Task: estimate the harmonic transition-state theory on rev-vdW-DF2 result for the loss of one H atom from adsorbed CCHCHCHO to the Ru(10-11) surface, leaving CCHCHCO* and H* (remark: this method missed its lab check on barriers).
Answer: log10 of the rate constant of the forward reaction in s⁻¹ at 200 °C 10.9, log10 of the rate constant of the forward reaction in s⁻¹ at 300 °C 11.3, log10 of the rate constant of the forward reaction in s⁻¹ at 400 °C 11.5 and common logarithm of the rate constant of the back reaction in s⁻¹ per site, at 300 °C and unit coverages 6.5